Computed values

SrRh12B6 (#166) by r2SCAN -> E_form -0.39 eV/atom